Within r2SCAN, substitutional K on the W site in amorphous W39Si23N38 (site-averaged) (remark: a learned potential made the glass) is found to have a q_Bader(K) of 0.62 e, an atomic volume of K from Bader analysis of 13.7 Å³, a K magnetic moment of 0 μ_B and a separation of the potassium atom from its closest neighbor of 2.41 Å. Within all-electron r²SCAN ΔSCF on r²SCAN+rVV10 geometries, a Cl atom (bonded to P; one of 3 alike) of gaseous phosphoryl chloride (POCl3) (isolated molecule) is found to have a Cl 2p3/2 binding energy shift relative to Cl bonded to H in gas-phase HCl of -0.16 eV. The etch step (*N)SiF3 + HF(g) + HF(g) → *NH + HF(g) + SiF4(g) (HF breaking the last Si-N back bond, with a second HF as the proton's relay; once the site has reacted with 2 HF; the site also has a dative bond to *NH2) on β-Si3N4(10-10) with surface group densities of 4.5 nm⁻² for NH2 and 4.5 nm⁻² for NH (periodic slab with a lateral area of 1.32 nm²) was studied in r²SCAN+rVV10, where its computed E_g of the thin slab before reaction, surface states included equals 4.09 eV and its computed post-step slab gap (thin slab, incl. surface states, free of gaseous products) equals 3.98 eV. The fluorine-oxygen complex with each atom occupying its own nickel vacancy in an off-centre position in cubic NiAl (nickel monoaluminide) [Pm-3m, #221] (CsCl prototype, supercell of 108 sites, d = 4.52 Å, d_site = 4.96 Å, no host neighbours in common, F next to 2 Al, O next to 4 Al and 1 Ni) was studied in r2SCAN (remark: not checked against measurements; may include binding to the vacancies beside the guests; the interaction reaches far, so further shells and periodic images may matter), where its pair binding energy (positive when binding is favorable) equals 0.191 eV. Within optB88-vdW//rev-vdW-DF2, the reaction Me-amd* + HI* → HMe-amd* + I* on Cu(111) (HMe-amd: N,N'-dimethylacetamidine, Me-amd: N,N'-dimethylacetamidinate) (remark: the same calculation in rev-vdW-DF2 missed its lab check; no saddle, as the path falls straight to the products; the top lies below the separated reactants or products) is found to have a maximum energy along the proposed reaction path, relative to the separately adsorbed reactants of -0.02 eV. Within PBEsol ΔSCF on r²SCAN geometries, the tin-magnesium pair (SnGa–MgGa) in GaN (gallium nitride) (charge 0, atom: Mg with 4 N at 2.01 to 2.06 Å, part of the defect) (remark: such values missed their lab check, which had only other elements; the frozen core may make Mg's shifts 10 to 20% too large) is found to have a Mg 2p core-level shift with respect to Mg_Ga in the -1 charge state of 0.43 eV. An O atom (bonded to 2 Si at 1.65 Å with an angle of 127°; 2.5 Å from the defect's centre; 1.4 Å into the Si0.5Ge0.5 from the interface) at interstitial H (charge 0; spin moment 1 μB; 0.6 Å into the amorphous SiO2 from the interface) in a stack of SiO2 on Si0.5Ge0.5(001) biaxially strained to the Si lattice constant was studied in r²SCAN ΔSCF on HSE06 geometries (remark: atoms' shifts narrowly missed their lab check; one small model of the interface; the alloy is an ordered stand-in; the mean of any spin-split line; includes a wider rearrangement of the stack), where its ΔBE (O 1s, same atom, with defect minus without) equals 0.28 eV. Within r²SCAN+rVV10//rev-vdW-DF2, the reaction TiF4(g) + 3/2 Si2H6(g) → TiSi2(s) + SiF4(g) + 9/2 H2(g) (remark: this method missed its lab check, putting depositions too far uphill) is found to have a ΔE_elec of reaction of -1.81 eV, a thermodynamic driving force as ΔG of reaction at 200 °C, each gas at 1 bar of -3.15 eV, a thermodynamic driving force as ΔG of reaction at 300 °C, each gas at 1 bar of -3.39 eV and a thermodynamic driving force as ΔG of reaction at 400 °C, each gas at 1 bar of -3.65 eV.